r2SCAN gives MgZnSi₂As₄ (I4̄) an ε∞ (r2SCAN) of 9.90.
r2SCAN predicts that GeS₂ (Pmc2₁) has an ε∞ (r2SCAN) of 5.39.
r2SCAN predicts that CsBa2GeO4F (I4/mcm) has an ε∞ (r2SCAN) of 3.26.
r2SCAN predicts that Li₂Mg₁₂ScAlO₁₆ (P4/mmm) has an ε∞ (r2SCAN) of 3.09.
r2SCAN gives TlPS₄ (I4̄) an ε∞ (r2SCAN) of 6.65.
r2SCAN predicts that LaGeSbO₆ (P312) has an ε∞ (r2SCAN) of 3.69.
r2SCAN gives CuBe₂AlTe₄ (I4̄) an ε∞ (r2SCAN) of 7.62.
r2SCAN predicts that CaNiCo₂O₆ (P3̄1m) has an ε∞ (r2SCAN) of 6.97.
r2SCAN gives ScTeI (Pmmn) an ε∞ (r2SCAN) of 7.32.
r2SCAN gives KB3Se5 (P21212) an ε∞ (r2SCAN) of 4.31.
r2SCAN gives chalcopyrite ZnGeSb₂ (I4̄2d) an ε∞ (r2SCAN) of 18.37.
r2SCAN gives MgAl₂SiP₄ (Pc) an ε∞ (r2SCAN) of 7.53.
r2SCAN predicts that Ca₂CrRe₂O₁₂ (C2/c) has an ε∞ (r2SCAN) of 3.35.
r2SCAN gives Zr(SeO₃)₂ (P2₁/c) an ε∞ (r2SCAN) of 3.58.
r2SCAN predicts that LiCaCuSiS4 (P31) has an ε∞ (r2SCAN) of 5.14.
Experimentally, TiO2 (P42/mnm) has an electronic permittivity of 7.37 (rutile, weighted mean over directions). r2SCAN gives rutile TiO2 (P42/mnm) an ε∞ (r2SCAN) of 7.00.